Calculated properties

SiGe (space group F-43m) doped with V to 1.5×10²¹ cm⁻³ (6.25% substitution of Ge), ordered alloy supercell, periodic charge-neutral doping, pristine r2SCAN lattice constants, SOC not included | TASK on r²SCAN geometries (remark: not checked against measurements) | mean energy of the minority-spin V d level in the conduction band (above the valence band edge): 2.84 eV | bottom of the minority-spin V d level in the conduction band (above the valence band edge): 1.80 eV | top of the minority-spin V d level in the conduction band (above the valence band edge): 4.13 eV | filling of the minority-spin V d level in the conduction band: 0.0 % | share on V of the minority-spin V d level in the conduction band: 38 %